Computed values

## ordered Zr₀.₂₅Hf₀.₂₅Ti₀.₅O₂ (space group P2)
PBEsol results
remark: doubtful: it includes the strain energy of another functional's geometry
ΔH_mix relative to ZrTi₃O₈ (C222) and ZrHf₃O₈ (C222): 9.369 meV per atom